Q: What does RPBE give for SiPb (I-4m2, no. 119) (remark: doubtful: it includes the strain energy of another functional's geometry)?
A: The E_form is 0.65 eV per atom.